Calculated properties

Crystal; Space group; Method; Remark; Enthalpy of formation [eV per atom]
monoclinic titanium tin platinum selenide TiSn2Pt2Se10; C2/m; MACE-MPA-0 (machine-learned potential); doubtful: it includes the strain energy of another functional's geometry; -0.50
Fe3Al2Si3; P-1; GGA-PBEsol; -; -0.58
tetragonal titanium silicide Ti8Si; I4/mmm; GGA-PBEsol; -; -0.20
orthorhombic Sr2Pd2SiGe5; Amm2; MS-PBEl; doubtful: it includes the strain energy of another functional's geometry; -0.58